Calculated properties

With r2SCAN, we obtain for Sm(SO4)(OH) [P2_1/c, monoclinic] a nearest neighbours (H–O) of 0.97 Å, a nearest neighbours (S–O) of 1.46 Å and a nearest neighbours (Sm–O) of 2.35 Å. With r2SCAN, we obtain for YGaO3 [P63/mmc] a nearest neighbours (Ga–O) of 1.88 Å and a nearest neighbours (Y–O) of 2.27 Å. Calculations on Hf2CrIr [P4/mmm, tetragonal] with r2SCAN yield a nearest neighbours (Hf–Cr) of 2.80 Å and a nearest neighbours (Hf–Ir) of 2.80 Å. With r2SCAN, we obtain for Zr3FePd12 [P4/mmm, tetragonal] a nearest neighbours (Fe–Pd) of 2.75 Å, a nearest neighbours (Pd–Pd) of 2.75 Å and a nearest neighbours (Zr–Pd) of 2.77 Å. With r2SCAN+U+rVV10, we obtain for Cs2CaCoCl6 [Fm-3m, cubic] a nearest neighbours (Co–Cl) of 2.46 Å, a nearest neighbours (Ca–Cl) of 2.70 Å and a nearest neighbours (Cs–Cl) of 3.65 Å. With r2SCAN, we obtain for VMnCoPt [Pmmm, orthorhombic] a nearest neighbours (Mn–Pt) of 2.63 Å and a nearest neighbours (V–Co) of 2.63 Å. Calculations on LaGdOs2P2O2 [P4mm, tetragonal] with r2SCAN yield a nearest neighbours (Gd–O) of 2.28 Å, a nearest neighbours (Os–P) of 2.33 Å and a nearest neighbours (La–O) of 2.37 Å. With r2SCAN+rVV10, we obtain for orthorhombic NaOH a nearest neighbours (O–H) of 0.96 Å and a nearest neighbours (Na–O) of 2.28 Å. With r2SCAN, we obtain for RbLiSeF6 [P312, trigonal] a nearest neighbours (Se–F) of 1.95 Å, a nearest neighbours (Li–F) of 2.04 Å and a nearest neighbours (Rb–F) of 2.80 Å. With r2SCAN, we obtain for ZnScAlO4 [Imma, orthorhombic] a nearest neighbours (Al–O) of 1.91 Å, a nearest neighbours (Zn–O) of 1.96 Å and a nearest neighbours (Sc–O) of 2.07 Å. Calculations on Sm3Rh4Ge13 [Pm-3n, cubic] with r2SCAN yield a nearest neighbours (Rh–Ge) of 2.49 Å, a nearest neighbours (Ge–Ge) of 2.64 Å and a nearest neighbours (Sm–Ge) of 3.15 Å. Calculations on Zr3Ge [P42/n] with r2SCAN yield a nearest neighbours (Zr–Ge) of 2.78 Å. With r2SCAN+rVV10, we obtain for UH12C8O6 [P-1, triclinic] a nearest neighbours (H–C) of 1.09 Å, a nearest neighbours (C–O) of 1.26 Å and a nearest neighbours (U–O) of 1.77 Å. With r2SCAN+rVV10, we obtain for Ca6NiBi2 [P-62m] a nearest neighbours (Ca–Ni) of 3.03 Å and a nearest neighbours (Ca–Bi) of 3.23 Å. Calculations on Li3CuSe2 [Ibam] with r2SCAN yield a nearest neighbours (Cu–Se) of 2.27 Å and a nearest neighbours (Li–Se) of 2.56 Å. Calculations on MgAg7In2Sn2 [I4/mmm] with r2SCAN yield a nearest neighbours (Ag–Sn) of 2.78 Å, a nearest neighbours (Ag–Ag) of 2.81 Å, a nearest neighbours (Mg–Ag) of 2.81 Å and a nearest neighbours (Ag–In) of 2.88 Å. Calculations on Ti4Nb2In3N3 [C2/c, monoclinic] with r2SCAN yield a nearest neighbours (Ti–N) of 2.07 Å, a nearest neighbours (Nb–N) of 2.15 Å and a nearest neighbours (Nb–In) of 2.98 Å. Calculations on BaCaGa3 [Cmcm, orthorhombic] with r2SCAN yield a nearest neighbours (Ga–Ga) of 2.51 Å, a nearest neighbours (Ca–Ga) of 3.19 Å and a nearest neighbours (Ba–Ga) of 3.53 Å. Calculations on BaPt4Au8 [I4/mmm, tetragonal] with r2SCAN yield a nearest neighbours (Pt–Au) of 2.74 Å and a nearest neighbours (Ba–Au) of 3.22 Å. Calculations on C4H10N14O3 [P-1, triclinic] with r2SCAN+rVV10 yield a nearest neighbours (H–N) of 1.02 Å, a nearest neighbours (O–N) of 1.29 Å, a nearest neighbours (C–N) of 1.31 Å and a nearest neighbours (N–N) of 1.31 Å. With r2SCAN, we obtain for Ba2In7Al [P-4m2] a nearest neighbours (In–In) of 2.84 Å, a nearest neighbours (In–Al) of 2.91 Å and a nearest neighbours (Ba–In) of 3.78 Å. With r2SCAN+rVV10, we obtain for CsK2MoS4 [Fmm2, orthorhombic] a nearest neighbours (Mo–S) of 2.22 Å, a nearest neighbours (K–S) of 3.05 Å and a nearest neighbours (Cs–S) of 3.36 Å. Calculations on CaCeInCl6 [P-31c, trigonal] with r2SCAN+U yield a nearest neighbours (Ca–Cl) of 2.74 Å, a nearest neighbours (Ce–Cl) of 2.78 Å and a nearest neighbours (In–Cl) of 3.21 Å. With r2SCAN, we obtain for Sr8In2Ge [C2/m] a nearest neighbours (Sr–Ge) of 3.29 Å and a nearest neighbours (Sr–In) of 3.38 Å. Calculations on K4P2Se6·4H2O [Cmce, orthorhombic] with r2SCAN yield a nearest neighbours (H–O) of 0.97 Å, a nearest neighbours (P–Se) of 2.19 Å and a nearest neighbours (K–O) of 2.75 Å. With r2SCAN, we obtain for Y2Pd6As3 [P-62m, hexagonal] a nearest neighbours (Pd–As) of 2.41 Å and a nearest neighbours (Y–Pd) of 3.00 Å. Calculations on Cs3Ge2Cl9 [P3m1, trigonal] with r2SCAN+rVV10 yield a nearest neighbours (Ge–Cl) of 2.30 Å and a nearest neighbours (Cs–Cl) of 3.59 Å. Calculations on HfTi2IrAu2Al3 [Amm2, orthorhombic] with r2SCAN yield a nearest neighbours (Au–Al) of 2.52 Å, a nearest neighbours (Ir–Al) of 2.55 Å, a nearest neighbours (Ti–Ir) of 2.64 Å and a nearest neighbours (Hf–Ir) of 2.75 Å. With r2SCAN, we obtain for HfMnGe [P4/nmm, tetragonal] a nearest neighbours (Mn–Ge) of 2.60 Å and a nearest neighbours (Hf–Ge) of 2.76 Å. With r2SCAN, we obtain for LaVOTe2 [C2/m, monoclinic] a nearest neighbours (V–O) of 2.05 Å, a nearest neighbours (La–O) of 2.43 Å and a nearest neighbours (V–Te) of 2.73 Å. Calculations on La6BiSb2As3 [C2/m, monoclinic] with r2SCAN+rVV10 yield a nearest neighbours (La–As) of 3.10 Å, a nearest neighbours (La–Sb) of 3.24 Å and a nearest neighbours (La–Bi) of 3.27 Å. Calculations on K2Ag2NpS4 [C2/m, monoclinic] with r2SCAN yield a nearest neighbours (Ag–S) of 2.51 Å, a nearest neighbours (Np–S) of 2.73 Å and a nearest neighbours (K–S) of 3.26 Å.